Simulation summary

Crystal	Symmetry	System	Method	Result
MnB2O4	I-4	kelvin: 600	PBEsol+DMFT on the frontier bands at 600 K, paramagnetic	PM-phase bandgap E_g with the frontier bands treated in DMFT 6.5 eV; single-axis long-lived local moment of the paramagnetic phase with the frontier bands treated in DMFT 5 μ_B; instantaneous local magnetic moment along one axis from DMFT on the frontier bands 5 μ_B
GeNiZn	No. 62	-	r2SCAN meta-GGA	K_0 120 GPa